Calculated properties

We ran binary-encounter-Bethe (BEB) theory on Hartree-Fock orbitals with an ωB97M-V threshold on gaseous SeEt2 (name: diethylselenium) (remark: this method missed its lab check) and found that its peak total electron-impact ionisation cross-section is 15.5 Å².